hybrid DFT (HSE06) run on monoclinic LuMoO4 (C2/c), La substitutional on Lu (LaLu), 1 out of 4 finished: M_tot per cell = 4 μB, highest spin magnetic moment among all atomic sites = 0.568 μB
DFT (PBEsol) run on LiSrBO3 (P21/c), Si substituting for B, 1 in 4 finished: M_tot per cell = 1 μB, highest spin magnetic moment among all atomic sites = 0.086 μB
hybrid DFT (HSE06) run on tetragonal CrPd14Ga (P4/mmm), neutral Pd vacancy (VPd) (site 1 of 5), calculated in a cell of 32 atoms (remark: doubtful) finished: M_tot per cell = 1.2 μB
DFT (LDA) run on chalcopyrite ZnSiAs2, Ni substitutional on Zn (NiZn), 1 out of 8 (remark: doubtful: the moment doesn't fit the electron count, so bands are partly filled on this k-mesh) finished: M_tot per cell = 1.18 μB, highest spin magnetic moment among all atomic sites = 0.492 μB